Simulation summary

DFT-HSE06 predicts that a Si dangling bond (backed by two Si and one O) with B in place of the Si near the interface of HfO2/SiO2 on Si(001) (0.6 Å into the Si from interface 1, the upper (001) face of Si against SiO2) (remark: one site in one model) has a spin-only total magnetic moment of the supercell, charge state 0 of 0.00 μ_B, a d(B–O), shortest bond of the B atom, q = 0 of 1.356 angstrom and an IAO charge of the B atom, charge state 0 of 0.03 e. HSE06 on r²SCAN+rVV10 geometries predicts that a free-standing (011) film of 8 cation layers cut from polar orthorhombic (Pca21) HfO2 (polar axis c, at -1.5% biaxial strain, with 1 × (OH⁻ added on the positive face and H⁺ added on the negative face) per 36 Å² cell) (remark: not checked against measurements; sensitive to the arrangement of H) has a vacuum-level shift on going from the negatively to the positively polarised face of 1.12 eV. r²SCAN on r²SCAN+rVV10 geometries gives an Al atom (in CH5AlN; bonded to N and C, and to 2 O of the surface) of the adsorbed product of the step O-AlMe2* + NH3 → O-AlMe(NH2)* + CH4 (earlier: AlMe3 monomer binds at O-H and loses Me as CH4) on α-cristobalite SiO2(101) slab with single (Q3) silanols at a coverage of 4.9 nm⁻² (θ = 0.61 nm⁻²) (remark: the product may have lower forms) a ground-state QTAIM charge of Al of 2.41 e, a Bader charge on Al in the core-hole state, including the charge of the hole of 2.72 e and a number of electrons gained by the adsorbate on core-hole formation from Bader analysis, which overestimates the charge transfer of 0.25. r²SCAN-D4//ωB97X-D3(BJ) gives the gas-phase EI fragmentation pathway SnBrI3 + e⁻ → SnI3 + Br⁺ + 2e⁻ (remark: not checked against measurements) a thermochemical threshold at 0 K of 14.61 eV. RPBE//r²SCAN+rVV10 gives the ligand transfer F* + Hhfac → hfac* + HF, which hands hfac to a top Al atom (originally bonded to 2 O and 2 F) on amorphous Al2O3 with 7.2 F/nm² (1.11 nm² slab cell) (remark: not checked against measurements; one patch of a glass that a learned potential made; the surface is metastable, as it has a lower form) an initial-state adsorption energy E_ads (negative values indicate binding) of -0.29 eV, an energy of reaction between the separated reactants and the separated products of 0.46 eV, a reaction energy to the adsorbed products, referenced to the separated reactants, excluding desorption of 0.43 eV, a desorption energy of the volatile product of 0.03 eV and a ΔE (separated reactants → separated products, most stable surface structure found) of 0.30 eV. HSE06 ΔSCF on r²SCAN+rVV10 geometries predicts that a surface Zn atom (bonded to 4 O; 1.6 Å below the adsorbate-free surface's top heavy atom) beside intact adsorbed SiH(NMe2)3 on bare, unpassivated amorphous InGaZnO4 (θ = 0.86 nm⁻²) (remark: its lab check passed, but had no case like this; one small patch, and a learned potential made the glass; its calibration, in a metal, may not carry over; at best metastable, as a reacted form is lower; a bond of the surface opens) has a Zn 2p3/2 binding energy (referenced to the vacuum level of the adsorbate-free surface, calibrated to one measured line) of 1027.44 eV. r²SCAN+rVV10 with HSE06 band edges predicts that interstitial O in zinc-blende InSb (F-43m) (remark: a further charge may be stable; a lower state may be missing; this method missed its lab check) has an only thermodynamically stable charge state of 0.00 e. RPBE predicts that a single Cu adatom on Rh(111) under 1.5% of biaxial tension (remark: not checked against measurements) has a minimum activation energy for surface diffusion by hopping of 0.103 eV. r²SCAN+rVV10 gives TiN(100), starting from the clean surface, with 5.6 N per nm² each exchanged for 3 Cl (0.71 nm² slab cell) (remark: a rebuilt layer, which a real surface needn't reach) a WF of 5.76 eV and a change in surface work function compared with the surface before modification of 2.96 eV. PBE0-D3(BJ)//ωB97X-D3(BJ) gives the gas-phase dissociative electron attachment e⁻ + GeH3(SiMe3) → GeH2(SiMe3) + H⁻ (remark: not checked against measurements) a thermochemical threshold at 0 K of 2.73 eV. HSE06-D3(BJ)//r²SCAN+rVV10 with a CCSD(T) cluster correction predicts that the etch step (*Si)(*SiH)2SiF + HCl(g) → (*SiH)2SiClF + *SiH (HCl breaking the Si-Si back bond) on H/Si(110) at a coverage of one H on every top-layer Si atom (A_cell = 1.25 nm²) (remark: not checked against measurements) has a binding energy of the reactant to the surface (negative if bound) of -0.23 eV and a reaction energy from separated reactants to product of -0.58 eV. DFT-r2SCAN gives the hcp-Ti(0001)/bcc-W(110) interface (stacking listed from the bottom, 14:15 coincidence supercell, up to 1% strain, close-packed rows aligned) (remark: this method missed its lab check; an idealized interface) a work of adhesion between lower Ti and upper W of 5.22 J/m^2. r²SCAN+rVV10 predicts that the band of the antisymmetric Si-N stretch of NH bonded to two Si (one mode per cell) on β-Si3N4(0001) with 6.0 OH and 6.0 NH per nm² (1.5 nm² cell) has a d_avg of the bonds involved in the stretching mode of 1.718 angstrom and a Cartesian interatomic force constant along the bond of 19.4 eV/Å². r²SCAN+rVV10 gives the band of the N-H stretch of weakly hydrogen-bonded NH bonded to three Al (one mode per cell) at the reacting site before the step N-H* + Hf(NEtMe)4 → N-Hf(NEtMe)3* + HNEtMe on AlN(10-10) with all Al on-top sites singly occupied by NH2 and all N on-top sites by H (0.9 nm² per periodic cell) a d_avg of the bonds involved in the stretching mode of 1.030 angstrom, a Cartesian interatomic force constant along the bond of 36.0 eV/Å² and a H-bond length d(H···N) of 2.24 angstrom. DFT-r2SCAN gives a complex of B replacing Si and a C-on-Si antisite in 4H-silicon carbide (4H polytype, charge +1, C1 symmetry, local vibrational mode: the 2nd highest of 5 found about its light atoms, mostly of atoms other than the defect's C and B, in a phonon gap) (remark: the structure may be metastable in r2SCAN; the structure changed as it relaxed; further local modes may be missing) a squared amplitude of the mode's normalized mass-weighted eigenvector on one C atom 1.64 Å from the defect's C of 0.28, a squared amplitude of the mode's normalized mass-weighted eigenvector on one C atom 1.62 Å from the defect's C of 0.20, a squared amplitude of the mode's normalized mass-weighted eigenvector on one C atom 1.50 Å from the defect's C of 0.05, a kinetic energy distribution (KED) fraction for the C atom in the defect of 0.03, a squared amplitude of the mode's normalized mass-weighted eigenvector on one C atom 1.85 Å from the defect's C of 0.03 and a fraction of the mode's kinetic energy on a C atom 1.64 Å from the defect's B atom of 0.02. HSE06 (partly with r²SCAN force constants) + T-matrix and Boltzmann transport gives Te replacing Sb in zinc-blende gallium antimonide (q = +1, n_def = 1 × 10²⁰ cm⁻³, no scattering by free carriers) (remark: the same calculation in r2SCAN missed its lab check on dopants that give free carriers; the defect's scattering is probably a little low) a lattice contribution to thermal conductivity at 300 K including boundary scattering with Lb = 20 nm of 4.56 W/mK, a lattice contribution to thermal conductivity at 300 K including boundary scattering with Lb = 100 nm of 10.7 W/mK and a lattice contribution to thermal conductivity at 300 K including boundary scattering with Lb = 1000 nm of 22.8 W/mK. ωB97X-D3(BJ) predicts that gaseous In(C5Me5)Me⁻ (singlet, rearranged, anion of: methyl(pentamethylcyclopentadienyl)indium) (remark: a structure keeps a stray imaginary mode) has a minimum In-C distance of 2.306 angstrom. ωB97X-D3(BJ) gives the gas-phase reaction HfCpCl3 + Si(CH3)(OSiH3)3 → Hf(CH3)CpCl2 + SiCl(OSiH3)3 (second reactant: a molecular model of a methyl; surface modeled: a low-k organosilicate) a Hf–Cl bond distance (reacting bond, first reactant) of 2.35 angstrom, a Hf–Cl Mayer bond order in the first reactant (reacting bond) of 1.10, a Hirshfeld charge of Hf in the first reactant of 0.56 e, a R_Si–C (reacting bond in reactant 2) of 1.84 angstrom, a MBO of the reacting Si–C bond in reactant 2 of 1.22 and a Hirshfeld atomic charge of Si at the reaction center in reactant 2 of 0.57 e. RPBE + dilute-defect thermodynamics gives Os2Al3 (I4/mmm) (0.2 atomic percent excess osmium) (remark: the same calculation in r2SCAN missed its lab check on diffusion in compounds; a lower path may exist; uses lower magnetic states in which it wasn't relaxed) an apparent c-axis diffusion activation energy at 300 °C, Al antisite–vacancy complex mechanism, formation plus migration of 7.36 eV, an apparent c-axis diffusion activation energy at 300 °C, Os antisite–vacancy complex mechanism, formation plus migration of 3.77 eV, an effective activation energy for divacancy-mediated diffusion along the c axis at 300 °C (formation + migration) of 6.82 eV, an effective activation energy of Al interstitial diffusion along the c axis at 300 °C (formation + migration) of 7.19 eV and an effective activation energy of Os interstitial diffusion along the c axis at 300 °C (formation + migration) of 6.27 eV. B3LYP-D4/C-PCM predicts that the second transition state in the aqueous cleavage of the In-O bond of In(OH)2(H2O)-OZn(OH)(H2O)2 (a cluster model of an oxide of In, Ga, Zn or Sn, such as IGZO or ITO) by oxalic acid (3 further explicit waters, etchant at 1 mol/L, a path on which the metal first binds the new group; at this point: In-O forms) has an interatomic distance r(In-O) for the bond to the departing group of 2.145 angstrom, an unsigned wavenumber of the imaginary mode of 59 cm⁻¹, a forming In–O bond distance of 3.126 angstrom and a bond angle between the attacking and departing groups of 60 degrees. r²SCAN on HSE06 geometries gives an O vacancy defect in monoclinic zirconium dioxide (charge +1, spin 1/2, on the O site with 3 Zr at a mean 2.09 Å, about C1 symmetry, nucleus: O with 4 Zr at 2.10 to 2.28 Å, 4.98 Å from the atom with the most spin) (remark: the sign means little, as η is near 1) a ¹⁷O CQ of -0.66 MHz. ωB97M-V//ωB97X-D3(BJ) predicts that gaseous TeH(OEt) (name: ethoxohydridotellurium) has a Te(5p) character of the attached electron's orbital at the anion's equilibrium geometry of 66 %, an O(2p) character of the attached electron's orbital at the anion's equilibrium geometry of 23 %, a portion of the geometry-optimised anion's extra-electron orbital falling outside the shells occupied in the free atoms of 5 % and an rms radius of the added electron's orbital at the anion equilibrium geometry of 2.1 angstrom. transition-state theory on r²SCAN-D4//PBE0-D3(BJ) gives the gas-phase reaction AuMe3(PMe3) + NH3 → AuMe2(NH2)(PMe3) + CH4 (remark: not checked against measurements; the barrier from the reactants' complex may be much higher) a decadic logarithm of the rate per molecule (s⁻¹) at T = 200 °C with 100 Pa of the co-reactant of -15.6, a decadic logarithm of the rate per molecule (s⁻¹) at T = 300 °C with 100 Pa of the co-reactant of -12.4 and a decadic logarithm of the rate per molecule (s⁻¹) at T = 400 °C with 100 Pa of the co-reactant of -10.1. rev-vdW-DF2 gives CHCHCHCHCHC* decomposition to CHCHCCHCHC* + H* on the Si termination of C49-TiSi2(021) in the a < c < b cell setting (remark: this method missed its lab check; the barrier may be far too high, as the path may not begin at the reactant's lowest pose) an activation energy from the adsorbed reactant of 0.70 eV. harmonic transition-state theory on optB88-vdW//rev-vdW-DF2 gives the surface dissociation step CH2N* + * → CH2* + N* on Ni/Si-terminated NiSi(111) (remark: the same calculation in rev-vdW-DF2 missed its lab check on barriers) a base-10 logarithm of the forward reaction rate constant in s⁻¹ at 200 °C of -1.5, a base-10 logarithm of the forward reaction rate constant in s⁻¹ at 300 °C of 1.2, a base-10 logarithm of the forward reaction rate constant in s⁻¹ at 400 °C of 3.1 and a log10 of the site-normalized backward rate constant in s⁻¹ at unit coverages, 300 °C of -0.4. r²SCAN+rVV10 predicts that acetic acid adsorbed on fluorinated rutile TiO2(110), with 5.2 terminal F and 5.2 bridging F per nm² (coverage 0.87 per nm², intact) (remark: the surface is metastable, as it has a lower form) has a net atoms-in-molecules (Bader) charge on the adsorbate of 0.16 e and an adsorption-induced vacuum level shift of -1.06 eV. r²SCAN+rVV10 gives monoclinic (P21/c) HfO2 where Y and Gd occupy 3.12% and 3.12% of the cation sites and compensating vacancies occupy 1.56% of the O sites (unstressed, disorder represented by a single Hf30YGdO63 quasirandom cell) (remark: not checked against measurements) a B_VRH of 185 GPa and a polycrystalline shear modulus in the Hill approximation of 98 GPa. PBEsol ΔSCF on r²SCAN+rVV10 geometries gives a surface Al atom (bonded to 6 Ni and 2 Al, and to N of the adsorbate; 0.4 Å above the adsorbate-free surface's top heavy atom; one of 2 alike) beside intact adsorbed Hf(NMe2)4 on NiAl(110) (clean surface) (θ = 1.08 nm⁻²) (remark: its lab check passed, but had no case like this; its calibration, in a metal, may not carry over) an Al 2p3/2 core-level binding energy (CLBE, Fermi-level reference, aligned to one measured peak) of 72.66 eV. rev-vdW-DF2 gives WCl5 adsorbate on the clean (110) surface of molybdenum (molecular adsorption, coverage 0.89 nm⁻²) (remark: the same calculation in r2SCAN+rVV10 missed its lab check; at best metastable, as a reacted form is lower in r2SCAN+rVV10) an adsorption energy (negative if bound) of -5.66 eV. r²SCAN with HSE06 band edges + a hydrogenic model with r²SCAN's band mass predicts that H in an interstitial position in alpha-gallium(III) oxide (at the chemical-potential limit giving the lowest formation energy, Δμ(H) = -0.71 eV (elemental reference)) (remark: not checked against measurements) has a ΔEf(q = 0) with the Fermi energy at the VBM of 2.80 eV. DFT-r2SCAN gives a substitutional Se atom in α-germanium (uncharged) (remark: rough, as its electronic state depends on the k-points) a distance between Se and its nearest Ge neighbour of 2.60 angstrom and a Se–Ge distance (2nd to 4th nearest Ge atoms) of 2.62 angstrom. DFT-HSE06 gives tetragonal lanthanum dicarbide (I4/mmm) (cell and coordinates from the r²SCAN meta-GGA) a (ρ₀λ)_a, constant mean free path of 14.7 ×10⁻¹⁶ Ω m², a ρ₀λ product along c (constant mean free path approximation) of 9.73 ×10⁻¹⁶ Ω m² and a constant-mean-free-path ρλ (harmonic mean over the three principal axes) of 12.6 ×10⁻¹⁶ Ω m².